Computed values

| crystal | case | method | remark | result |
|---|---|---|---|---|
| a-Zr2Al2O7 | O-site F (FO), mean over sites | DFT-r2SCAN | the same calculation in HSE06 failed its lab check; a learned potential made the glass | E(0/1+) - E_VBM 3.56 eV; E(1−/0) - E_VBM 3.92 eV; E(1−/1+) - E_VBM 3.74 eV |
| a-InGaZnO4 | Ga-site W (WGa), mean over sites | DFT-HSE06 | this method failed its lab check; a learned potential made the glass | E(2+/3+) - E_VBM 2.64 eV; E_CBM - E(2+/3+) 0.03 eV; E(1+/2+) - E_VBM 2.72 eV; E_CBM - E(1+/2+) 0.00 eV |
| a-Al2O3 | O-site N (NO), mean over sites | DFT-HSE06 | this method failed its lab check; a learned potential made the glass | E(0/1+) - E_VBM 1.53 eV; E_CBM - E(0/1+) 3.93 eV; E(1−/0) - E_VBM 2.39 eV; E_CBM - E(1−/0) 3.07 eV |
| a-Y2O3 | Y-site Be (BeY), mean over sites | DFT-HSE06 | this method failed its lab check; a learned potential made the glass | E(1−/0) - E_VBM 0.92 eV; E_CBM - E(1−/0) 4.28 eV |